compound, system, method, remark, result
O on N's site with added H near the interface of Al2O3 on GaN(0001), "at a depth of 0.9 Å in GaN, measured from interface 1 between its Ga face (0001) and Al2O3", DFT-HSE06, one site in one model; this method missed its lab check, transition level above valence band of GaN (+2/0) 2.61 eV
an N vacancy with added 2 H near the interface of Si3N4 on the polar faces of GaN, "1.5 Å into the amorphous Si3N4 from interface 1, the Ga face, (0001), of GaN against Si3N4", TASK, one site in one model; the same calculation in HSE06 missed its lab check, transition level above valence band of GaN (+1/-1) 2.33 eV
nitrogen vacancy near the interface of (1-100)-oriented GaN with SiO2, "1.8 Å inside the GaN layer from interface no. 2, 4-fold Ga coordination", HISS, one site in one model; a metastable level in HSE06; the defect moves or rebonds away from this site; its rebonding leaves an atom further out short of a bond; not converged with the cell's size; a charge may be bound only by the small cell; the same calculation in HSE06 missed its lab check, transition level above valence band of GaN (+3/+2) 2.20 eV